Compound; System; Theory; DOS within ~0.4 eV of EF [states/eV per atom]
MoNb₂S₄Se₄Ta; ultrathin sheet; DFT-PBEsol; 0.577